Computed values

A 2D sheet of HfSeTe [#156] (3L) was studied in LDA, where its average DOS within approximately ±0.2 eV of the Fermi level equals 0.234 states/eV per atom.
The (100) surface of Ru2CoAl3 [Cmmm] (6.2 Å film) was studied in r²SCAN, where its average DOS within approximately ±0.2 eV of the Fermi level equals 0.773 states/eV per atom.
A (110)-oriented surface of ordered Hf0.5Zr0.5C [#123] (slab thickness = 9.3 Å) was studied in PW91, where its average DOS within approximately ±0.2 eV of the Fermi level equals 0.148 states/eV per atom.
L12 Fe3Ni was studied in PBEsol, where its average DOS within approximately ±0.2 eV of the Fermi level equals 1.416 states/eV per atom, its mean Fermi speed equals 2.594 10⁵ m/s, its degree of spin polarisation around E_F equals 16.14 % and its maximum local spin moment equals 1.814 Bohr magnetons.